the HO–Si–O–Si–NH$_2$ dimer under −1% strain was studied in DFT-PBE, where its ΔE(strain + steric) equals -0.20 eV per dimer.
Within DFT-PBE, the dimerized surface of H$_3$CO–Si–Si–F units strained by +1% is found to have a ΔE(strain + steric) of 0.23 eV per dimer and an ionization energy E$_I$ of 4.93 eV.
a surface of H$_2$N–Si–NH–Si(O)(O)–CH$_3$ dimers subjected to a strain of −1% was studied in DFT-PBE, where its ΔE(strain + steric) equals 0.88 eV per dimer and its ionization energy E$_I$ equals 3.68 eV.
the H$_2$N-Si-NH-Si-OH dimer configuration (strain ε = −2%) was studied in DFT-PBE, where its ΔE(strain + steric) equals 0.11 eV per dimer.
Cl–Si(O)(O)–O–Si(NH)–H dimers at +1% strain was studied in DFT-PBE, where its ΔE(strain + steric) equals 1.43 eV per dimer and its ionization energy E$_I$ equals 5.02 eV.
HCC–Si–Si–OH dimers at −1% strain was studied in DFT-PBE, where its ΔE(strain + steric) equals 0.05 eV per dimer and its ionization energy E$_I$ equals 4.28 eV.